ZrN [Fm-3m], Si on Zr's site, rich limits set by the pure elements or spontaneous vacancies, ignoring other compounds by RPBE on r2SCAN geometries (remark: not checked against measurements) => solution energy (Zr-rich, Si from bulk Si) 4.18 eV, solution energy (N-rich, Si from bulk Si) 2.21 eV